When the (1 0 1) SrNi2Ge2 surface in I4/mmm (d_slab = 3.8 Å) is calculated with PET-OMat-S (machine-learned potential), the surface energy is 0.9 J/m².
We ran mBJ on the point defect Vac(Sb) (q = 0) in LiSbS2 in C2/c (calculated in a cell of 32 atoms) and found that its theoretical widest gap near the Fermi level is 0.281 eV and its theoretical gap between filled and empty levels is 0.000 eV.
When the (11-20) PtAs surface in P63/mmc (d_slab = 7.8 Å) is calculated with PBEsol, the mean distance to the nearest neighbour is 2.478 Å, the distance between the film's outermost nuclei is 6.926 Å and the shortest distance between two atoms is 2.473 Å.
When the (0 0 1) Ruddlesden-Popper Ba2SnO4 surface in I4/mmm (d_slab = 13.2 Å) is calculated with PW91, the ionization potential is 3.8 eV.
We ran RPBE on the point defect C(N) (site 3 of 4) in In5AlN6 in R3 (1/12 substitution) (remark: doubtful: the moment doesn't fit the electron count, so bands are partly filled on this k-mesh) and found that its net spin moment of the cell is 0.750 μB and its largest spin moment on one atom is 0.361 μB.
We ran PBE on the (0 1 0) In2AuSb3 surface in Imm2 (d_slab = 20.9 Å) (remark: doubtful: it includes the strain energy of another functional's geometry) and found that its surface energy is 0.4 J/m².
When Cu5NiAl2 in Pn-3m is calculated with r2SCAN (remark: doubtful), the energy of mixing from Cu3Al and Ni3Al in the Fm-3m structure is -18.64 meV/atom.
We ran PBEsol on the (11-20) TiCrC2 surface in R-3m (d_slab = 7.3 Å) (remark: doubtful) and found that its density of states within about 0.2 eV of the Fermi level is 0.560 states/eV per atom.
When Zn4TiSiO8 in F-43m is calculated with rigid-ion Morse (force field), the Poisson's ratio (Hill average) is 0.292, the longitudinal speed of sound in a polycrystal is 7.218 km/s, the transverse speed of sound in a polycrystal is 3.911 km/s and the elastic Debye temperature is 603.6 K.
We ran Stillinger-Weber (force field) on Cd4HgTe2Se3 in Cm and found that its bulk modulus is 48 GPa.
When the point defect P(S) in molybdenite (MoS2) in P63/mmc (+1.5% (0001) epitaxial strain, dopant fraction 1/16) is calculated with PBE+D2 (remark: doubtful: it includes the strain energy of another functional's geometry), the substitution energy is 1.7 eV.
When Cs2SnCl6 in Fm-3m is calculated with LDA, the lattice constant a is 9.984 Å, the density is 3.986 g/cm³, the mean distance to the nearest neighbour is 2.675 Å and the shortest distance between two atoms is 2.431 Å. In experiments on Cs2SnCl6 (Fm-3m), a = 10.355 Å (K2PtCl6 type).